rev-vdW-DF2//r2SCAN+rVV10 run on unpassivated Mo(110) surface, reaction NMe2* → MeN=CH2* + H* (ligand's decomposition on a metal; following HNMe2 → NMe2* + H), surface cell area 1.12 nm² (remark: not checked against measurements) finished: reaction energy, E(products) − E(reactants) = -0.41 eV, ΔE to the best-site product found = -0.81 eV
rev-vdW-DF2//r2SCAN+rVV10 run on clean (110) facet of W, reaction Ru(chd)(CO)3 → Ru(chd)(CO)2* + CO* (Ru(chd)(CO)3 = tricarbonyl(1,3-cyclohexadiene)ruthenium), 1.13 nm² surface unit cell (remark: not checked against measurements) finished: adsorbed-product state energy with respect to the isolated reactants = -5.21 eV